First-principles data

β-Sn (space group I41/amd), +1.6% biaxial strain in the (100) plane, other dimensions held by LDA => lowest zone-centre optic mode frequency (negative when imaginary) 47.08 1/cm
Cd₃Se₂Te (space group P3m1) by SevenNet-0 (machine-learned potential) => lowest zone-centre optic mode frequency (negative when imaginary) 18.12 1/cm